{"formula": "cadmium metastannate(010) surface", "sg": "#11", "case": "d_slab = 9.8 Å", "xc": "HSEsol", "IP [eV]": 6.92}
{"formula": "potassium tetrachloroaurate(001) surface", "sg": "#14", "case": "d_slab = 18.1 Å", "xc": "r2SCAN-L", "IP [eV]": 6.50}